Computed values

According to transition-state theory with Eckart tunneling on PW6B95-D3(BJ)//ωB97X-D3(BJ), the vapor-phase conversion of Co(CH2CHCH2)(CO)2 into Co(CH2CHCH2)(SiH3)2(CO)2 via Si2H6 oxidative addition (remark: the same calculation in ωB97M-V missed its lab check on rates; may be far slower at low pressure) has a log10 of the rate constant in cm³ molecule⁻¹ s⁻¹ (100 °C, high-pressure limit) of -19.0, a log10 of the rate constant in cm³ molecule⁻¹ s⁻¹ (200 °C, high-pressure limit) of -18.1, a log10 of the rate constant in cm³ molecule⁻¹ s⁻¹ (300 °C, high-pressure limit) of -17.5 and a log10 of the rate constant in cm³ molecule⁻¹ s⁻¹ (400 °C, high-pressure limit) of -17.0. According to transition-state theory with Eckart tunneling on PW6B95-D3(BJ)//ωB97X-D3(BJ), the gas-phase reaction WF6 + C6H5OH → W(OC6H5)F5 + HF (second reactant: a molecular model of a phenolic hydroxyl; surface modeled: an oxidised carbon mask, or a resist) (remark: not checked against measurements) has a log10 of the rate constant in cm³ molecule⁻¹ s⁻¹ (100 °C, high-pressure limit) of -24.9, a log10 of the rate constant in cm³ molecule⁻¹ s⁻¹ (200 °C, high-pressure limit) of -22.8, a log10 of the rate constant in cm³ molecule⁻¹ s⁻¹ (300 °C, high-pressure limit) of -21.5 and a log10 of the rate constant in cm³ molecule⁻¹ s⁻¹ (400 °C, high-pressure limit) of -20.5. According to transition-state theory with Eckart tunneling on PW6B95-D3(BJ)//ωB97X-D3(BJ), the gas-phase reaction Hf(CH3)2Cp2 + SiH3OH → Hf(OSiH3)(CH3)2Cp + CpH (second reactant: a molecular model of a lone silanol, in its smallest model; surface modeled: silica) (remark: not checked against measurements; part of the path wasn't followed, so the barrier may be higher) has a log10 of the rate constant in cm³ molecule⁻¹ s⁻¹ (100 °C, high-pressure limit) of -25.5, a log10 of the rate constant in cm³ molecule⁻¹ s⁻¹ (200 °C, high-pressure limit) of -23.4, a log10 of the rate constant in cm³ molecule⁻¹ s⁻¹ (300 °C, high-pressure limit) of -21.9 and a log10 of the rate constant in cm³ molecule⁻¹ s⁻¹ (400 °C, high-pressure limit) of -20.9. According to transition-state theory with Eckart tunneling on PW6B95-D3(BJ)//ωB97X-D3(BJ), the gas-phase reaction MoH2Cp2 + B(OH)(OSiH3)2 → MoH(OB(OSiH3)2)Cp2 + H2 (second reactant: a molecular model of boron's hydroxyl; surface modeled: silica) (remark: not checked against measurements) has a log10 of the rate constant in cm³ molecule⁻¹ s⁻¹ (100 °C, high-pressure limit) of -38.1, a log10 of the rate constant in cm³ molecule⁻¹ s⁻¹ (200 °C, high-pressure limit) of -33.2, a log10 of the rate constant in cm³ molecule⁻¹ s⁻¹ (300 °C, high-pressure limit) of -30.0 and a log10 of the rate constant in cm³ molecule⁻¹ s⁻¹ (400 °C, high-pressure limit) of -27.8. At the transition-state theory with Eckart tunneling on r2SCAN-D4//ωB97X-D3(BJ) level, the gas-phase reaction SiCl(CH3)3 + SiH3NHSiH3 → Si(CH3)3(N(SiH3)2) + HCl (second reactant: a molecular model of an imide bridge; surface modeled: silicon nitride) (remark: not checked against measurements) shows a log10 of the rate constant in cm³ molecule⁻¹ s⁻¹ (100 °C, high-pressure limit) of -33.7, a log10 of the rate constant in cm³ molecule⁻¹ s⁻¹ (200 °C, high-pressure limit) of -29.9, a log10 of the rate constant in cm³ molecule⁻¹ s⁻¹ (300 °C, high-pressure limit) of -27.4 and a log10 of the rate constant in cm³ molecule⁻¹ s⁻¹ (400 °C, high-pressure limit) of -25.6. At the transition-state theory with Eckart tunneling on r2SCAN-D4//ωB97X-D3(BJ) level, the gas-phase reaction Rh(acac) + NH3 → RhH(acac)(NH2) (acac: acetylacetonate) (remark: the same calculation in ωB97M-V missed its lab check on rates; a ground state's spin is unsure; needs a change of spin, so may be far slower; may be far slower at low pressure) shows a log10 of the rate constant in cm³ molecule⁻¹ s⁻¹ (100 °C, singlet path, high-pressure limit) of -9.3, a log10 of the rate constant in cm³ molecule⁻¹ s⁻¹ (200 °C, singlet path, high-pressure limit) of -9.3, a log10 of the rate constant in cm³ molecule⁻¹ s⁻¹ (300 °C, singlet path, high-pressure limit) of -9.7 and a log10 of the rate constant in cm³ molecule⁻¹ s⁻¹ (400 °C, singlet path, high-pressure limit) of -10.2. At the transition-state theory with Eckart tunneling on CCSD(T)//ωB97X-D3(BJ) level, gas-phase ligand exchange between WOCl4 and AlH(CH3)2 to form WH(O)Cl3 and Al(CH3)2Cl (remark: not checked against measurements; in ωB97M-V at 300 °C it's limited by collisions, so only an upper bound; one step's saddle wasn't found in DFT; overstated, as the saddle lies below the reactants; its basis overbinds saddles with such heavy atoms, so the barrier is probably too low) shows a log10 of the rate constant in cm³ molecule⁻¹ s⁻¹ (100 °C, high-pressure limit) of -9.5, a log10 of the rate constant in cm³ molecule⁻¹ s⁻¹ (200 °C, high-pressure limit) of -9.5, a log10 of the rate constant in cm³ molecule⁻¹ s⁻¹ (300 °C, high-pressure limit) of -9.4 and a log10 of the rate constant in cm³ molecule⁻¹ s⁻¹ (400 °C, high-pressure limit) of -9.4. According to transition-state theory with Eckart tunneling on PBE0-D3(BJ)//ωB97X-D3(BJ), the gas-phase reaction Zr(N(CH3)2)4 + HOSiH2OSiH2OH → Zr(OSiH2OSiH2OH)(N(CH3)2)3 + HN(CH3)2 (path: proton relay through the neighboring OH; second reactant: a molecular model of a pair of neighbouring silanols; surface modeled: silica) (remark: not checked against measurements; the direct proton transfer may be lower; overstated, as the saddle lies below the reactants) has a log10 of the rate constant in cm³ molecule⁻¹ s⁻¹ (100 °C, high-pressure limit) of -9.6, a log10 of the rate constant in cm³ molecule⁻¹ s⁻¹ (200 °C, high-pressure limit) of -10.5, a log10 of the rate constant in cm³ molecule⁻¹ s⁻¹ (300 °C, high-pressure limit) of -11.7 and a log10 of the rate constant in cm³ molecule⁻¹ s⁻¹ (400 °C, high-pressure limit) of -12.5. According to transition-state theory with Eckart tunneling on CCSD(T)//ωB97X-D3(BJ), the insertion MoOCl3(g) + SiH2(g) → MoO(SiH2Cl)Cl2(g) (remark: the same calculation in ωB97M-V missed its lab check on rates; in ωB97M-V at 300 °C it's limited by collisions, so only an upper bound; overstated, as the saddle lies below the reactants; may be far slower at low pressure; its basis overbinds saddles with such heavy atoms, so the barrier is probably too low) has a log10 of the rate constant in cm³ molecule⁻¹ s⁻¹ (100 °C, high-pressure limit) of -9.4, a log10 of the rate constant in cm³ molecule⁻¹ s⁻¹ (200 °C, high-pressure limit) of -9.3, a log10 of the rate constant in cm³ molecule⁻¹ s⁻¹ (300 °C, high-pressure limit) of -9.3 and a log10 of the rate constant in cm³ molecule⁻¹ s⁻¹ (400 °C, high-pressure limit) of -9.2. At the transition-state theory with Eckart tunneling on r2SCAN-D4//ωB97X-D3(BJ) level, gas-phase abstraction from Al(CH3)3 by OH to form Al(CH2)(CH3)2 and H2O (remark: in ωB97M-V at 300 °C it's limited by collisions, so only an upper bound; overstated, as the saddle lies below the reactants; the pair may be trapped as a complex) shows a log10 of the rate constant in cm³ molecule⁻¹ s⁻¹ (100 °C, high-pressure limit) of -9.2, a log10 of the rate constant in cm³ molecule⁻¹ s⁻¹ (200 °C, high-pressure limit) of -9.2, a log10 of the rate constant in cm³ molecule⁻¹ s⁻¹ (300 °C, high-pressure limit) of -9.1 and a log10 of the rate constant in cm³ molecule⁻¹ s⁻¹ (400 °C, high-pressure limit) of -9.1. According to transition-state theory with Eckart tunneling on PBE0-D3(BJ)//ωB97X-D3(BJ), the Pt(CH2)(CH3)(CO)2 + H2 abstraction channel of the gas-phase H + Pt(CH3)2(CO)2 reaction (remark: not checked against measurements) has a log10 of the rate constant in cm³ molecule⁻¹ s⁻¹ (100 °C, high-pressure limit) of -12.9, a log10 of the rate constant in cm³ molecule⁻¹ s⁻¹ (200 °C, high-pressure limit) of -12.5, a log10 of the rate constant in cm³ molecule⁻¹ s⁻¹ (300 °C, high-pressure limit) of -12.2 and a log10 of the rate constant in cm³ molecule⁻¹ s⁻¹ (400 °C, high-pressure limit) of -11.9. At the transition-state theory with Eckart tunneling on PW6B95-D3(BJ)//ωB97X-D3(BJ) level, the gas-phase abstraction Ir(MeCp)(cod) + OH → Ir(cyclo[CH2CH2CHCHCH2CHCHCH])(MeCp) + H2O (cod: 1,5-cyclooctadiene) (remark: not checked against measurements; overstated, as the saddle lies below the reactants) shows a log10 of the rate constant in cm³ molecule⁻¹ s⁻¹ (100 °C, high-pressure limit) of -9.9, a log10 of the rate constant in cm³ molecule⁻¹ s⁻¹ (200 °C, high-pressure limit) of -10.6, a log10 of the rate constant in cm³ molecule⁻¹ s⁻¹ (300 °C, high-pressure limit) of -11.0 and a log10 of the rate constant in cm³ molecule⁻¹ s⁻¹ (400 °C, high-pressure limit) of -11.4.